Calculated properties

At the r2SCAN+rVV10 level, BaSnBi (Immm) shows an avg. Bader vol. (Ba) of 31.1 Å3, an avg. Bader vol. (Sn) of 39.3 Å3 and an avg. Bader vol. (Bi) of 42.9 Å3.

At the r2SCAN meta-GGA level, Ba$_2$Pd$_{12}$Bi$_7$ (P$\bar{3}$) shows an avg. Bader vol. (Ba) of 26.4 Å3, an avg. Bader vol. (Pd) of 20.3 Å3 and an avg. Bader vol. (Bi) of 24.4 Å3.

According to r2SCAN+rVV10, C$_{20}$H$_{24}$Cl$_4$N$_2$O$_4$Pd (P$\bar{1}$) has an avg. Bader vol. (N) of 12.6 Å3, an avg. Bader vol. (H) of 4.8 Å3, an avg. Bader vol. (Pd) of 21.8 Å3, an avg. Bader vol. (C) of 9.6 Å3, an avg. Bader vol. (O) of 17.2 Å3 and an avg. Bader vol. (Cl) of 30.3 Å3.

At the r2SCAN meta-GGA level, SnF$_3$ (Fm$\bar{3}$m) shows an avg. Bader vol. (Sn) of 14.8 Å3 and an avg. Bader vol. (F) of 17.4 Å3.

At the r2SCAN meta-GGA level, Mg3AgZn2 (Cmmm) shows an avg. Bader vol. (Mg) of 6.3 Å3, an avg. Bader vol. (Ag) of 30.5 Å3 and an avg. Bader vol. (Zn) of 27.9 Å3.

At the r2SCAN+rVV10 level, Rb3Ta2NCl10 (I4/mmm) shows an avg. Bader vol. (Rb) of 27.2 Å3, an avg. Bader vol. (Ta) of 10.8 Å3, an avg. Bader vol. (N) of 17.3 Å3 and an avg. Bader vol. (Cl) of 31.1 Å3.

According to r2SCAN meta-GGA, Pt3AuBe2 (P4/mmm) has an avg. Bader vol. (Pt) of 19.2 Å3, an avg. Bader vol. (Au) of 16.8 Å3 and an avg. Bader vol. (Be) of 1.9 Å3.

At the r2SCAN meta-GGA level, MnRhP (P$\bar{6}$2m) shows an avg. Bader vol. (Mn) of 10.3 Å3, an avg. Bader vol. (Rh) of 15.3 Å3 and an avg. Bader vol. (P) of 14.7 Å3.

At the r2SCAN+rVV10 level, InRbCs2Cl6 (Pmmn) shows an avg. Bader vol. (Cs) of 41.0 Å3, an avg. Bader vol. (Rb) of 26.4 Å3, an avg. Bader vol. (In) of 13.3 Å3 and an avg. Bader vol. (Cl) of 34.7 Å3.

According to r2SCAN meta-GGA, CuZr2B2 (Cmmm) has an avg. Bader vol. (Zr) of 13.3 Å3, an avg. Bader vol. (Cu) of 17.8 Å3 and an avg. Bader vol. (B) of 10.8 Å3.

At the r2SCAN meta-GGA level, La$_2$O$_2$(O$_2$) (C2/m) shows an avg. Bader vol. (La) of 18.6 Å3 and an avg. Bader vol. (O) of 14.0 Å3.

At the r2SCAN meta-GGA level, Ca$_2$CuAg (Amm2) shows an avg. Bader vol. (Ca) of 16.3 Å3, an avg. Bader vol. (Cu) of 32.1 Å3 and an avg. Bader vol. (Ag) of 36.4 Å3.